Task: estimate the r2SCAN+rVV10 result for the band of the twist of SiH2 bonded to two Si (mixed with the wag of SiH2 bonded to two Si; one mode per cell) at the reacting site after the step Si2H6(g) → Si2H5* + H* (at the two atoms of one dimer (bare Si and bare Si)) on (2×1) reconstruction of clean Si(001) (lateral cell size 2.4 nm²) (remark: the product may have lower forms).
Answer: band composition (share of the assigned motion) 40 %

Q: What does r2SCAN+rVV10 give for the band of the bend of OH bonded to Hf and Si (mixed with the bend of OH bonded to Si; motion of the slab's own bonds; 2 modes per cell) at the reacting site before the step Hf-O-H* + SiH3(NiPr2) → Hf-O-SiH3* + HNiPr2 (earlier: HfCl4 binds at O-H and loses Cl as HCl, then H2O replaces the grafted group's Cl with OH, releasing HCl (three times)) on α-cristobalite SiO2(101) with a single-silanol density of 4.9 nm⁻² (lateral cell size 1.6 nm²)?
A: The band composition (share of the assigned motion) is 41 %.